{"formula": "Sr2HfPtO6", "sg": "C2/m", "xc": "r²SCAN", "average volume per atom [Å^3/atom]": 13.0}
{"formula": "NiCo6In", "sg": "P4/mmm", "xc": "MACE-MPA-0 (machine-learned potential)", "G_VRH [GPa]": 73.12, "Young's modulus E in the Hill approximation [GPa]": 191.9, "elastic stiffness coefficient c11 [GPa]": 250.2, "elastic stiffness coefficient c12 [GPa]": 147.3, "elastic stiffness coefficient c13 [GPa]": 143.3, "elastic stiffness coefficient c33 [GPa]": 186.7}
{"formula": "C14H12O8S4", "sg": "P-1", "case": "at 4.5 GPa", "xc": "HSE06+D3(BJ)", "remark": "doubtful: the k-points may have missed a band edge, or a crossing of bands", "electron effective mass m* [m_e]": 2.89}
{"formula": "NiIr2Si2", "sg": "P-3m1", "xc": "PET-OMat-S (machine-learned potential)", "elastic stiffness coefficient c44 [GPa]": 66.89, "isotropic Poisson ratio (VRH)": 0.345, "aggregate compressional wave velocity VP [km s⁻¹]": 5.116, "transverse acoustic velocity vT in polycrystalline form [km s⁻¹]": 2.490, "Debye temperature from elastic constants [K]": 347.6}
{"formula": "MnPbF6", "sg": "P-1", "case": "with the lattice vectors of MnSnF6", "xc": "HSEsol", "hole effective mass mh* harmonically averaged over directions [m_e]": 1.295, "highest spin moment of any atom [μB]": 2.637}
{"formula": "In2Sb2S3Te3", "sg": "P2/m", "case": "under +2.4% shear between [100] and [010]", "xc": "HSE06+D3(BJ)", "density of states N(E) averaged over approximately EF ± 0.2 eV [states/eV per atom]": 0.166}
{"formula": "Co3Pt2Pd2Ni", "sg": "P-4m2", "xc": "r²SCAN", "average volume per atom [Å^3/atom]": 13.2}
{"formula": "Pd2Ni12CuAg", "sg": "Cmmm", "xc": "SevenNet-0 (machine-learned potential)", "compression modulus [GPa]": 183}
{"formula": "ordered Hf0.25Ti0.75O2", "sg": "Immm", "case": "under uniaxial strain of +0.8% in the [100] direction", "xc": "GFN1-xTB (tight binding)", "remark": "doubtful", "electron effective mass m* [m_e]": 1.35}
{"formula": "Ba6SnO8", "sg": "Fm-3m", "case": "-3% biaxial strain in the (001) plane", "xc": "PET-MAD-S 1.6 (machine-learned potential)", "average volume per atom [Å^3/atom]": 20.0}
{"formula": "Be2Mg3SSe4", "sg": "I-4m2", "xc": "r²SCAN", "G_VRH [GPa]": 25.98, "Young's modulus E in the Hill approximation [GPa]": 68.50, "elastic stiffness coefficient c11 [GPa]": 107.2, "elastic stiffness coefficient c12 [GPa]": 26.00, "elastic stiffness coefficient c13 [GPa]": 49.99}
{"formula": "MoWCo4Ni2", "sg": "Cmmm", "case": "+1.2% biaxial strain parallel to (010)", "xc": "r²SCAN", "average volume per atom [Å^3/atom]": 11.5}
{"formula": "V2Fe3Al", "sg": "P4/mmm", "xc": "PBEsol", "lowest zone-center optical phonon frequency (negative if imaginary) [cm^-1]": 147.7}
{"formula": "Ga3Al5PAs7", "sg": "Pm", "case": "uniaxially strained by +1.6% along [001], zero transverse strain", "xc": "PBEsol", "calculated Eg [eV]": 0.94}
{"formula": "RbCuF6", "sg": "R-3m", "case": "on the lattice of RbAgF6", "xc": "r²SCAN", "hole effective mass mh* harmonically averaged over directions [m_e]": 4.733}
{"formula": "TiMnPd6", "sg": "P4/mmm", "xc": "r²SCAN", "density of states N(E) averaged over approximately EF ± 0.2 eV [states/eV per atom]": 0.713, "spin polarization P close to the Fermi level [%]": -3.26, "highest spin moment of any atom [μB]": 4.300, "atomic orbital magnetic moment (most magnetic element) [μB]": 0.005}